Computed values

crystal; symmetry; case; method; remark; result
single Ru adatom on the Mo(110) surface whose outermost layer is one-quarter Cu; -; -; r2SCAN+rVV10; the added element's arrangement is assumed; "d_min(adatom–Mo) at the lowest-energy adsorption site 2.36 Å; adsorption height at the most stable site, measured from the clean surface's topmost atom 1.73 Å; net atomic charge from Bader analysis at the most stable site -0.58 e; magnitude of the adatom's Hirshfeld magnetic moment (spin only) at the lowest-energy site 0.00 μ_B"
SiCl2N(C(CH3)(NCH(CH3)2))(CH(CH3)2) on the Ni/Si-terminated NiSi(111) surface; -; -; rev-vdW-DF2; -; "q_Bader(ads) -0.35 e; Δφ on adsorption at 1.54 nm² per adsorbate -0.95 eV; maximum harmonic vibrational wavenumber of the adsorbate 3106 cm^-1"
bulk crystalline MgF2; P42/mnm; etch reaction MgF2(s) + 2 HCOOH(g) → Mg(HCOO)2(g) + 2 HF(g); RPBE//r2SCAN+rVV10; only r2SCAN+rVV10 has a lab check's verdict; overall ΔE per removed atom 2.42 eV
WC (tungsten monocarbide); P-6m2, No. 187; freestanding (11-20) thin film (t = 0.44 nm), 3 ML, T = 300 K, I ∥ [1-100]; r2SCAN meta-GGA; "not checked against measurements; magnetic here, unlike the bulk, perhaps spuriously; functionals differ widely on its moments; another spin state competes"; "width-normalized ballistic conductance at ΔEF = -0.2 eV 3.83 G₀/nm; width-normalized ballistic conductance at ΔEF = -0.1 eV 4.04 G₀/nm; width-normalized ballistic conductance at ΔEF = +0.1 eV 3.81 G₀/nm; width-normalized ballistic conductance at ΔEF = +0.2 eV 3.06 G₀/nm"